DFT results

Formula & Symmetry & Case & Functional & Remark & γ_surf [J/m2] \\
\hline
rhombohedral TaNbFe4Al2(11-20) slab & R-3m & 4.2 Å thick film & PBEsol & doubtful: it includes the strain energy of another functional's geometry & 2.83 \\